Calculated properties

| crystal | space group | system | method | remark | result |
|---|---|---|---|---|---|
| rhombohedral Sr2P(11-20) surface | R-3m | film thickness 6.7 Å | DFT-r2SCAN | - | work function 2.38 eV |
| orthorhombic PdAu(100) surface | Pmma | film thickness 9.3 Å | DFT-PBEsol | - | surface energy 1.32 J/m2 |
| monoclinic Ca2RuRhO6(110) surface | C2/m | film thickness 8.9 Å | DFT-HSE06 | doubtful: it includes the strain energy of another functional's geometry | surface energy 1.67 J/m2 |
| cubic Ca3ZnN | Pm-3m | S_{N} center, 1/8 substitution | DFT-r2SCAN | - | density of states within about 0.4 eV of the Fermi level 0.595 states/eV per atom |
| RhCoZnSn | F-43m | (110) surface, 8.6 Å film | DFT-r2SCAN | - | net moment 0.35 μB/atom |
| Cd7HgS7Se | Cm | neutral Cd vacancy (site 2 of 5), 32-atom cell | DFT (LDA) | doubtful | net spin moment of the cell 0.252 μB; largest spin moment on one atom 0.080 μB |
| Hf3ZrSeTe7 | - | Bi substituting for Hf (site 1 of 3) in a sheet, 1 in 12 | DFT-HSE06 | - | calculated widest gap near the Fermi level 0.418 eV; calculated gap between filled and empty levels 0.000 eV |
| SnPbHgO2Cl2 | Cm | - | DFT-r2SCAN | - | elastic Debye temperature 165.8 K |
| orthorhombic K2H2AlOF5 | Cmcm | Sn_{Al} center, 1/4 substitution | MS-PBEl | - | net spin moment of the cell 1 μB; largest spin moment on one atom 0.455 μB |
| tetragonal Ti8In(100) surface | I4/mmm | film thickness 4.4 Å | DFT-r2SCAN | - | calculated band gap 0.00 eV |
| orthorhombic CuCo2Sn2 | Pmma | Al_{Sn} center (6-fold site), with 25% aluminum | DFT (LDA) | - | density of states within about 0.4 eV of the Fermi level 0.775 states/eV per atom; spin polarisation near the Fermi level -5.54 %; net spin moment of the cell 0.614 μB; largest spin moment on one atom 0.178 μB |
| trigonal Ta3MoGa2C2 | P3m1 | - | DFT-PBEsol | - | bulk modulus 206 GPa |
| tetragonal Ti3Ge2 | P4/mbm | - | DFT-PBEsol | - | calculated band gap 0.00 eV |
| cubic NaMoTl2F6 | Fm-3m | In_{Tl} center, 1/6 substitution | DFT-PBEsol | - | net spin moment of the cell 9 μB; largest spin moment on one atom 1.880 μB |
| triclinic GaPOS3 | P1 | Cl_{O} center, with 25% chlorine | DFT-HSE06 | - | lattice constant a 5.521 Å; lattice constant b 5.695 Å; lattice constant c 5.674 Å; mean distance from the doped site to its nearest neighbour 2.192 Å; change in volume per atom 4.579 % |
| orthorhombic K3F2Br(010) surface | Immm | film thickness 13.1 Å | r2SCAN+SOC | - | electron affinity 0.80 eV |
| MgCuAs | - | slab cut parallel to the (11-20) plane, ~8 Å thick, indexed on the ordered crystal's axes, outermost Mg replaced by Cd | DFT-PBEsol | - | mean distance to the nearest neighbour 2.475 Å; height between the outermost atoms 6.944 Å; distance from a replaced site to the nearest atom of the rest of the film 2.665 Å |
| orthorhombic RuCo2Cu4Au2 | Immm | - | DFT-PBEsol | doubtful: the cell and its end members may not have kept one structure | energy of mixing from RuCu4Au4 and RuCo4Cu4 in the I4/mmm structure 64.73 meV/atom |
| tetragonal VAu8(001) surface | I4/mmm | film thickness 4.0 Å | DFT-r2SCAN | not the ground state | net moment 0.33 μB/atom |
| cubic Nb6RuPd | Pm-3 | - | PET-OMat-S (machine-learned potential) | - | Poisson's ratio (Hill average) 0.323; longitudinal speed of sound in a polycrystal 5.654 km/s; transverse speed of sound in a polycrystal 2.894 km/s; elastic Debye temperature 372.3 K |
| BaSr2Zn | P4mm | (110) surface, 11.4 Å film | vdW-DF-cx | - | work function 1.03 eV |
| Zr2CoRuSi2 | C2/m | - | SevenNet-l3i5 (machine-learned potential) | - | volume 15.6 Å³/atom |
| orthorhombic Hf3CuC(110) surface | Cmcm | film thickness 9.5 Å | HSE12 | doubtful: it includes the strain energy of another functional's geometry | surface energy 2.48 J/m2 |
| Sc2Mo2Cr7Co | Pm | far pair | HSEsol | doubtful: it includes the strain energy of another functional's geometry | interaction energy of the pair (negative for attraction) -0.165 eV |
| orthorhombic CoNi3Al3 | Imm2 | - | BLYP | doubtful: it includes the strain energy of another functional's geometry | energy of formation -0.35 eV/atom |
| HfZr2SnSe8 | P-3m1 | Nb substituting for Hf, 1 in 4 | DFT-r2SCAN | - | largest spin moment on one atom 0.700 μB |
| NaF3 | R-3m | (11-20) surface, 7.4 Å film | DFT-HSE06 | - | calculated band gap 4.37 eV |
| Ti2WRu | P4/mmm | neutral Ru-on-W antisite, 32-atom cell | vdW-DF2 | - | density of states within about 0.4 eV of the Fermi level 0.786 states/eV per atom |
| orthorhombic Ni6GaAl5 | Cmmm | - | DFT-PBEsol | - | elastic Debye temperature 498.8 K |
| β-WP2(100) surface | - | film thickness 7.9 Å | DFT-PBEsol | - | work function 4.78 eV |
| monoclinic La4PdPSe2 | P2/m | - | LAK | - | density of states within about 0.4 eV of the Fermi level 0.660 states/eV per atom |
| monoclinic ordered In0.4Al0.6P0.8Sb0.2(010) surface | Cm | film thickness 8.2 Å | HISS | - | ionization energy 6.09 eV |